Within r²SCAN ΔSCF on r²SCAN+rVV10 geometries, a Cl atom (bonded to Si of the surface) of adsorbed atomic Cl on bare Pnma-NiSi(010) (shortest cell edge along b) (coverage 0.89 per nm²) (remark: not checked against measurements; the thin slab distorts; the surface is metastable, as it has a lower form) is found to have a chemical shift of the chlorine 2p3/2 binding energy relative to chlorine bonded to hydrogen in HCl vapour, corrected by adding the work function of the adsorbate-free surface of -4.01 eV, a ΔBE_initial(Cl 2p3/2) vs. Cl bonded to H in HCl(g), with Φ of the adsorbate-free surface added of -0.27 eV and a final-state term of ΔBE(Cl 2p3/2) vs. Cl bonded to H in gas-phase HCl, after adding the work function Φ of the adsorbate-free surface of -3.74 eV.
W on Sc's site in ScAl7N8 (Cm) (an ordered alloy) was studied in r²SCAN with HSE06 band edges (remark: such peaks were too low in GaN), where its PL band maximum ħω_max for radiative capture of a CBM electron in charge state +2 equals 2.06 eV.
Within r²SCAN-D4//ωB97X-D3(BJ), the gas-phase dissociative ionization e⁻ + GaCl2(OCH2CF3) → GaCl(OCH2CF3)⁺ (rearranged) + Cl + 2 e⁻ (remark: not checked against measurements) is found to have a thermochemical threshold at 0 K of 11.78 eV.
The band of the bend of NH bonded to Hf and N (mixed with the twist of NH2 bonded to Hf and N; the higher in wavenumber of 2 such; one mode per cell) at the reacting site after the step O-HfCl3* + N2H4 → O-HfCl2(NHNH2)* + HCl (earlier: HfCl4 binds at O-H and loses Cl as HCl) on α-cristobalite SiO₂(101) with a single-silanol density of 4.9 nm⁻² (1.6 nm² cell) was studied in rev-vdW-DF2 (remark: not checked against measurements; the product may have lower forms), where its infrared intensity per cell for polarization perpendicular to the surface equals 5.0 km/mol.
Within DFT-HSE06, a substitutional Cr impurity at the Ga site in IGZO (InGaZnO₄) (P2/m) (Ga and Zn ordered in rows, charge +1, spin 1, about Cs symmetry, nucleus: O with 1 Cr at 1.81 Å, 1 Ga at 1.95 Å and 1 Zn at 2.06 Å, 1.81 Å from the atom with the most spin, mean of 2 alike) is found to have a p contribution to the site's PAW-sphere spin magnetisation of -0.007 electrons.
Within r²SCAN+rVV10//rev-vdW-DF2, the decomposition of chemisorbed or physisorbed CH₃N to surface-bound CH₂N and H on Al/Ir-terminated IrAl(110) (remark: the same calculation in rev-vdW-DF2 missed its lab check) is found to have a transition-state energy relative to the adsorbed reactant of 0.74 eV.
The vacancy in diamond (carbon) (net spin 1 μB at charge +1 and 0 μB at charge 0) was studied in DD-r²SCAN (remark: the spin is unsure; may be a broken-symmetry spin state; such values missed their lab check), where its Franck–Condon relaxation energy in charge state +1 after a vertical transition from charge state 0 equals 0.11 eV, its HR factor, q = +1, starting at the q = 0 geometry equals 1.1, its 1D effective phonon energy ħΩ, charge +1, +1/0 CCD equals 101 meV, its Franck–Condon relaxation energy in charge state 0 after a vertical transition from charge state +1 equals 0.11 eV, its HR factor, q = 0, starting at the q = +1 geometry equals 1.1 and its 1D effective phonon energy ħΩ, charge 0, +1/0 CCD equals 102 meV.
aqueous Si-O bond rupture in the Si(NH₂)₃-OSiH₃ cluster model of Si oxynitride with H₃PO₄ as the etching species (3 further explicit waters, etchant at 1 mol/L, associative path) was studied in ωB97M-V/SMD//B3LYP-D4 (remark: this method missed its lab check; the change with temperature is unreliable; probably overstates the barrier, as another protonated group would leave first), where its maximum Gibbs energy rise from the reactants or any on- or off-path minimum to a later transition state at 80 °C equals 116.1 kJ mol⁻¹, its log10 of the per-bond transition state theory rate in s⁻¹ at 80 °C in 1 M etchant equals -4.3, its maximum Gibbs energy rise from the reactants or any on- or off-path minimum to a later transition state at 160 °C equals 116.9 kJ mol⁻¹ and its log10 of the per-bond transition state theory rate in s⁻¹ at 160 °C in 1 M etchant equals -1.1.
zinc-blende InAs (F-43m) was studied in DFT-r2SCAN, where its In–As distance to the 4 nearest As neighbors equals 2.65 Å.
Within optB88-vdW on rev-vdW-DF2 geometries, an ordered monolayer of the thiol C12H23F3S (R-SH → RS* + ½ H2, R = 12,12,12-trifluorododecyl) on bare (0001)-oriented ruthenium surface (3.97 molecules per nm², 1 per cell) (remark: not checked against measurements) is found to have a SAM formation energy per molecule vs the unfunctionalized surface and gas-phase precursor (negative if exothermic) of -3.45 eV.
Within DFT-HSE06, an O vacancy near the interface of amorphous Al2O3 on amorphous InGa3Zn2O8 (1.2 Å into the amorphous Al2O3 from interface 1, at a site bonded to 2 Al + 1 Ga) (remark: one site in one model; this method missed its lab check) is found to have an isotropic Ga-69 hyperfine coupling constant of the atom with the largest spin density, charge state +1 of 3615.9 MHz.
A surface Hf atom (bonded to 6 O, and to N of the adsorbate; 3.0 Å below the adsorbate-free surface's top heavy atom) beside reacted Hf(NMe2)4 (turned into C8H25HfN4 (with H from the slab, on Hf and O)) on amorphous HfO₂ with a surface OH density of 6.7 nm⁻² (coverage 0.84 per nm²) was studied in HSE06 ΔSCF on r²SCAN+rVV10 geometries (remark: its lab check passed, but had no case like this; one small patch, and a learned potential made the glass; other products may be lower; less sure for a transition metal in a compound), where its Hf 4f7/2 core-level shift with respect to the substrate line equals 0.53 eV.